Simulation summary

* NbRbCs2OF5 [No. 107], Ta dopant on a Nb site, substituted fraction x = 1/4: r2SCAN+SOC (remark: doubtful: a missing or small moment may come from starting with too little spin, or none) substitutional energy 0.04 eV
* Zn2IrGe [No. 194]: v2-sregTM density of states within about 0.2 eV of the Fermi energy 0.193 states/eV per atom